Within r2SCAN, an extra Co atom in amorphous La2Hf2O7 (charge +2, mean over cells' lowest sites) (remark: a learned potential made the glass) is found to have an atoms-in-molecules (AIM) charge on Co of 1.24 e and a total magnetization of 3 μB.

Within r2SCAN, one additional Co atom in a densified amorphous SiO2 network (q = +2, average of the lowest-energy sites of the cells) (remark: the glass is a bond-switching model) is found to have an atoms-in-molecules (AIM) charge on Co of 1.43 e and a total magnetization of 3 μB.

Within r2SCAN, vacancy-mediated cobalt diffusion in RuSi [Pm-3m] (substitutional on the Si site, paired with V_Si) (remark: a structure wasn't relaxed in its final electronic state) is found to have a cobalt Bader net charge in the minimum-energy state of 0.49 e, a μ(Co) in the lowest-energy state of 1.89 μB, a relaxation volume in the lowest-energy state of -6.4 Å3, a shortest Co-Ru distance in the lowest-energy state of 2.55 Å and a shortest Co-Si distance in the lowest-energy state of 2.83 Å.

Co_i in amorphous Ge2As3Se5 (q = -1, average of the lowest-energy sites of the cells) was studied in r2SCAN (remark: a learned potential made the glass; the guest binds to a flaw of the glass in some cells), where its atoms-in-molecules (AIM) charge on Co equals 0.52 e and its total magnetization equals 2 μB.

A surface Co atom (bonded to 9 Co, and to As of the adsorbate; 0.1 Å above the adsorbate-free surface's top heavy atom) beside intact adsorbed AsH3 on bare Co(0001) slab (adsorption density 1.19 nm⁻²) was studied in r2SCAN on r2SCAN+rVV10 geometries (remark: at best metastable, as a reacted form is lower), where its atoms-in-molecules (AIM) charge on Co in the ground state equals -0.09 e, its q_Bader(Co) with the core hole (hole charge included) equals -0.14 e, its ground-state spin moment localized on Co equals 1.54 μB and its Co atomic spin moment (core-hole state) equals 0.40 μB.

A surface Co atom (bonded to 7 Si, and to Si of the adsorbate; 0.6 Å below the adsorbate-free surface's top heavy atom) beside reacted SiI4 (split into I2Si (on Co and Si) and 2 × I (on Co and Si)) on clean Si-Co-Si trilayer-terminated CoSi2(111) (adsorption density 0.91 nm⁻²) was studied in r2SCAN on r2SCAN+rVV10 geometries (remark: other products may be lower), where its atoms-in-molecules (AIM) charge on Co in the ground state equals -1.25 e and its q_Bader(Co) with the core hole (hole charge included) equals -0.89 e.